DFT results

[HSE06 ΔSCF on r²SCAN+rVV10 geometries] α-cristobalite SiO2(101) slab with single (Q3) silanols at a coverage of 4.9 nm⁻², surface O atom (bonded to H and Si, and to Al of the adsorbate; 0.1 Å below the adsorbate-free surface's top heavy atom) beside the adsorbed product of the step O-AlMe(OiPr)* + H → O-Al(OiPr)(CH2)* + H2 (earlier: AlMe2(OiPr) monomer binds at O-H and loses Me as CH4), coverage 0.61 per nm² (remark: its lab check passed, but had no case like this; the product may have lower forms): binding energy Eb of the oxygen 1s level with respect to the vacuum level of the surface without adsorbates (calibrated to one measured line) = 539.99 eV, binding energy offset of the oxygen 1s photoemission peak from the substrate's own peak = 2.04 eV